| compound | system | theory | total spin population on the Al atoms [electrons] | total spin population on the C atoms [electrons] | total spin population on the O atoms [electrons] |
|---|---|---|---|---|---|
| α-alumina | C on the Al site (CAl), spin-1/2 center with charge +2 and roughly C1 symmetry | r2SCAN on HSE06 geometries | -0.02 | 0.00 | 1.02 |